Si(111):H with one H per top Si, etch step (*Si)3SiF + HF(g) + H2O(g) → (*Si)2SiF2 + *SiH + H2O(g) (HF breaking the Si-Si back bond, with H2O as the proton's relay), periodic surface cell, 1.15 nm² in area by rev-vdW-DF2//r2SCAN+rVV10 (remark: not checked against measurements) -> ΔE_co-ads of the two molecules prior to reaction (negative means binding) -0.76 eV
indium zinc oxide (amorphous, 1 In per 5 Zn), O atom (bonded to 4 Zn at 1.95 to 2.10 Å), defect-free, melt-quenched sample 2 by r2SCAN (remark: such values missed their lab check; a learned potential made the glass) -> oxygen-17 quadrupolar coupling C_Q -1.67 MHz, electric field gradient asymmetry parameter 0.77
LaF3(0001), reaction La(THF)* + 3 F* → La vacancy + LaF3(THF)(g) at a top La atom (originally bonded to 9 F), 1.33 nm² cell by HSE06-D3(BJ)//r2SCAN+rVV10 (remark: not checked against measurements) -> etch product desorption energy 5.77 eV
gas-phase reaction Zr(NEt2)4 + HF → ZrF(NEt2)3 + HNEt2 by transition-state theory on r2SCAN-D4//PBE0-D3(BJ) (remark: not checked against measurements; the reactants first form a complex; the barrier from the reactants' complex may be much higher; at the collision or kT/h limit) -> log10 of the pseudo-first-order rate constant in s⁻¹ at 100 Pa of co-reactant and 200 °C 6.9
amorphous In-Ga oxide (In:Ga = 1:5), Ga atom (bonded to 4 O at 1.84 to 1.88 Å) (the higher in coupling of 2 such), defect-free, quenched sample 1 by r2SCAN with semicore states (remark: such values missed their lab check; a learned potential made the glass) -> ⁷¹Ga NMR quadrupolar coupling parameter C_Q 28.7 MHz
rock-salt GaN doped with 12.5 at.% Sc (cation basis), zero pressure, one Ga42Sc6N48 SQS by PBEsol (remark: the same calculation in r2SCAN+rVV10 missed its lab check) -> energy relative to the wurtzite-type (B4) structure 636.1 meV per formula unit
antipolar Pbca ZrO2 (201) slab in vacuum (8 cation layers), orientation given for a 10.1 × 5.3 × 5.1 Å bulk cell, each surface carrying 3 adsorbed H2O per 75 Å² by r2SCAN+rVV10 (remark: not checked against measurements) -> ΔE vs. bulk m-phase (P21/c) and free H2O at 0 K 210.9 meV per cation, ΔE_bulk of the parent phase relative to the m-phase (P21/c) 21.0 meV per cation
gas-phase dissociative ionization e⁻ + MoCpCl(CO) → MoCl(CO) + Cp⁺ + 2 e⁻ by PBE0-D3(BJ)//ωB97X-D3(BJ) (remark: not checked against measurements) -> 0 K thermochemical threshold energy 11.96 eV
rutile TiO2 with 1 Ti replaced by Ca and 2 by Ta in a supercell of 8 formula units, lowest-energy configuration found, relaxed to zero stress, space group Cm, parent rutile axes with a ≤ b by PBEsol on r2SCAN+rVV10 geometries (remark: this method missed its lab check) -> high-frequency dielectric constant along a 6.06, ε_∞ (E ∥ b) 6.06, ε_∞ (E ∥ c) 6.75
the reaction TiH(NH2)F* → TiH(NH2)* + F* on N/Ti-terminated TiN(100) by rev-vdW-DF2 (remark: this method puts whole depositions too far uphill) -> energy change of the surface reaction, each species adsorbed on its own 1.05 eV
θ-TaN (P-6m2), Ga migration by the vacancy mechanism, path: the lowest for long-range travel within one plane, on Ta's site, paired with a vacancy of Ta by RPBE (remark: not checked against measurements) -> diffusion energy barrier 2.89 eV
Mo(CH2CHCH2)4(g) + 2 CH3CH(CH3)OH(g) → Mo(s) + 2 CH3C(CH3)O(g) + 4 CH3CHCH2(g) by CCSD(T) with measured sublimation enthalpies -> 298 K reaction enthalpy -1.30 eV
β-Si3N4(0001) with NH2 and NH coverages of 6.0 and 6.0 nm⁻², etch step (*N)HfF3 + H2O(g) → *NH + HfF3(OH)(g) (H2O breaking the last Hf-N back bond; once the site has reacted with 2 HF; Hf in place of the reacting Si atom; the site also has a dative bond to *NH2), simulation box with 1.50 nm² in-plane area by r2SCAN+rVV10 (remark: not checked against measurements) -> E_ads of the reactant (negative if bound) -0.57 eV, E_rxn (non-interacting products minus non-interacting reactants) 1.03 eV, energy change on forming the adsorbed products from the separated reactants -0.95 eV, E_des of the gaseous product 1.98 eV
In-Ga-Zn oxide (amorphous, 2:1:2 metal atomic ratio), O atom (bonded to 1 In, 1 Ga and 1 Zn; 3.94 Å from the defect) at an O vacancy (charge +2; the missing O was bonded to 3 In; nearest metals In at 2.2 Å, In at 2.9 Å, In at 3.0 Å, Zn at 3.1 Å and Ga at 3.6 Å) by HSE06 on r2SCAN geometries (remark: such values missed their lab check; a learned potential made the glass) -> oxygen-17 quadrupolar coupling C_Q 6.14 MHz
gaseous MoCp(allyl)(CO)2, name: (allyl)dicarbonyl(cyclopentadienyl)molybdenum by B2GP-PLYP-D3(BJ)//ωB97X-D3(BJ) (remark: not checked against measurements) -> VIE 7.23 eV, adiabatic ionization energy 6.94 eV, adiabatic EA with rearrangement of the anion 0.20 eV, E(neutral) − E(anion) at the rearranged anion geometry 2.59 eV
alpha-quartz SiO2 (P3221), F on O's site, net spin 0 μB at charge +1 and 1 μB at charge 0 by r2SCAN (remark: one charge is never the lowest (negative U); one vibration describes it poorly; from an extrapolated curve; such values missed their lab check) -> Huang–Rhys factor in charge state 0, starting from the geometry of charge state +1 87
amorphous In-Ga-Zn oxide (In:Ga:Zn = 1:1:4), Zn atom (bonded to 4 O; 2.59 Å from the defect) at interstitial H (charge +1; as a hydroxyl; nearest metals Zn at 2.3 Å, Zn at 2.4 Å, Zn at 2.4 Å, Zn at 2.6 Å and Zn at 2.7 Å) by HSE06 on r2SCAN geometries (remark: such values missed their lab check; a learned potential made the glass; includes a lasting rearrangement of the glass) -> electric quadrupole interaction constant C_Q(⁶⁷Zn) 27.9 MHz
bare InP(110), O atom (bonded to H and C) of intact adsorbed acetic acid, coverage 0.68 per nm² by HSE06 ΔSCF on r2SCAN+rVV10 geometries (remark: not checked against measurements; less sure, as electrons probably drifted into a level that the hole pulls down) -> ΔBE(O 1s) vs. O bonded to H and C in AcOH(g) -1.36 eV
amorphous In-Ga-Zn oxide (In:Ga:Zn = 2:1:1), O atom (bonded to 4 In; 2.77 Å from the defect) at an O vacancy (charge +2; the missing O was bonded to 1 In and 2 Ga; nearest metals Ga at 2.3 Å, In at 2.5 Å, Ga at 2.6 Å, In at 3.1 Å and In at 3.6 Å) by HSE06 on r2SCAN geometries (remark: such values missed their lab check; a learned potential made the glass) -> oxygen-17 quadrupolar coupling C_Q -2.02 MHz
scandium-doped wurtzite AlN, 50% of cation sites, column-ordered along the c direction, Al24Sc24N48 supercell, zero stress, monodomain by r2SCAN (remark: functionals disagree widely) -> e33 3.30 C/m2
ZrGa2 (Cmmm), r2SCAN structure, axes a < c < b by HSE06 -> areal ballistic conductance for transport normal to the (001) plane 0.310 ×10¹⁵ S/m², areal ballistic conductance for transport normal to the (100) plane 0.465 ×10¹⁵ S/m², areal ballistic conductance for transport normal to the (010) plane 0.416 ×10¹⁵ S/m², areal ballistic conductance for transport normal to the (110) plane 0.466 ×10¹⁵ S/m², areal ballistic conductance for transport normal to the (101) plane 0.420 ×10¹⁵ S/m², areal ballistic conductance for transport normal to the (011) plane 0.325 ×10¹⁵ S/m²
single gas-phase pair of neutral Ag and Tl atoms, lowest state identified, atoms colliding head-on, vs. initial relative kinetic energy by scalar-relativistic MP2 (remark: not checked against measurements) -> distance of closest approach at 300 eV 1.016 angstrom
In-Ga-Zn oxide (amorphous, 4:2:3 metal atomic ratio), O atom (bonded to 1 In and 2 Ga; 3.14 Å from the defect) at interstitial H (charge -1; as a hydroxyl; nearest metals Ga at 2.3 Å, Zn at 2.5 Å, Zn at 2.5 Å, Zn at 2.5 Å and Ga at 2.6 Å) by r2SCAN (remark: such values missed their lab check; a learned potential made the glass; it may ionize in a larger cell; metals trap two of the electrons, and in HSE06 such forms are almost never as stable as charge +1) -> oxygen-17 quadrupolar coupling C_Q -4.22 MHz, electric field gradient asymmetry parameter 0.60
amorphous HfO2 with 6.7 OH per nm², full inhibitor layer of tris(dimethylamino)(methyl)silane (bound by SiMe(NMe2)3 + H* → SiC5H15N2* + C2H7N), 1.19 nm² cell, 1.7 molecules per nm² by r2SCAN+rVV10 (remark: one patch of a glass that a learned potential made; this layer may not form) -> HOMO level of the slab relative to vacuum -5.00 eV, lowest unoccupied eigenvalue of the slab, aligned to the vacuum level -0.86 eV
Ca4Ge3Ni4 (Cmcm), crystal structure from r²SCAN, cell edges a, b, c in order of increasing length by r2SCAN + Boltzmann transport with a constant mean free path (remark: this method missed its lab check; so anisotropic that a polycrystal's value can lie far from the mean) -> ordinary Hall coefficient R_0 at 295 K in a weak field parallel to a (negative for electron-like carriers) -26.6 ×10⁻¹⁰ m³/C, ordinary R_H (B ∥ b, B → 0, 295 K) 0.581 ×10⁻¹⁰ m³/C, low-field ordinary Hall coefficient R_H at 295 K for B ∥ c 7.36 ×10⁻¹⁰ m³/C, orientation-averaged normal Hall coefficient at 295 K (low field, negative for n-type conduction) -6.23 ×10⁻¹⁰ m³/C
TiO2 (anatase), Imma phase under -0.5% (100) epitaxial strain by r2SCAN+rVV10 (remark: not checked against measurements) -> fraction of O character at the top of the valence band 0.97, Ti character of the CBM 0.98
amorphous InGaZnO4, Zn atom (bonded to 4 O and 1 H; to 5 O without the defect; 1.85 Å from the defect) at an O vacancy holding one H (charge -1; as H on metal; the missing O was bonded to 1 Ga and 2 Zn; nearest metals Zn at 1.9 Å, Ga at 2.0 Å, Zn at 2.1 Å, Ga at 2.6 Å and Zn at 2.9 Å) by LAK on r2SCAN geometries (remark: such values missed their lab check; a learned potential made the glass; metals trap two of the electrons, and in HSE06 such forms are almost never as stable as charge +1; includes a lasting rearrangement of the glass) -> electric quadrupole interaction constant C_Q(⁶⁷Zn) 31.9 MHz
single gas-phase pair of neutral B and Zn atoms, lowest-lying state found, measured from the free-atom dissociation limit by scalar-relativistic LDA (remark: not checked against measurements) -> pair interaction energy at an interatomic distance of 0.8 Å 60.49 eV, pair interaction energy at an interatomic distance of 0.9 Å 37.93 eV, pair interaction energy at an interatomic distance of 1 Å 24.33 eV, pair interaction energy at an interatomic distance of 1.1 Å 15.61 eV, pair interaction energy at an interatomic distance of 1.2 Å 9.825 eV, pair interaction energy at an interatomic distance of 1.3 Å 5.975 eV
SnO2 (P42/mnm) with Ta on 3.12% of the Sn sites (8.6×10²⁰ cm⁻³), periodic array of neutral dopants, at the undoped r2SCAN lattice, no spin-orbit coupling by TASK on r2SCAN geometries (remark: the same calculation in HSE06 missed its lab check; the Fermi level is uncertain) -> Fermi level position with respect to the valence band edge (E_F − E_v) 3.724 eV, shift of the absorption edge to higher energy 1.237 eV
H-covered Ge(001)-2×1, band of the antisymmetric Ge-H stretch of GeH2 bonded to two Ge (2 modes per cell) at the reacting site before the step H* + H* → H2(g) (with both atoms from the first of two neighbouring top atoms that aren't dimerised (GeH-H and GeH-H); each site atom also has an outer H), 2.6 nm² cell by r2SCAN+rVV10 -> intensity-weighted band centre (harmonic) 2097 cm⁻¹, anharmonicity-corrected wavenumber (Morse model) 2017 cm⁻¹, harmonic frequency with H replaced by D 1495 cm⁻¹
single gas-phase pair of neutral Cu and Nb atoms, lowest-energy spin-unrestricted solution found by scalar-relativistic r2SCAN -> expectation value of S² at a separation of 1.3 Å 6.03, expectation value of S² at a separation of 1.4 Å 6.04, expectation value of S² at a separation of 1.5 Å 6.05, expectation value of S² at a separation of 1.6 Å 6.06, expectation value of S² at a separation of 1.8 Å 6.02, expectation value of S² at a separation of 2 Å 6.02
the gas-phase reaction Al(CH3CH(CH3)O)(N(CH3)2)2 → Al(CH3CH(CH3)O)(N(CH3)2) + N(CH3)2 by a collision-limit estimate on CCSD(T)//PBE0-D3(BJ) with Lindemann falloff (remark: not checked against measurements) -> lg(k_upper / s⁻¹) at 300 °C, 100 Pa of N2 -14.9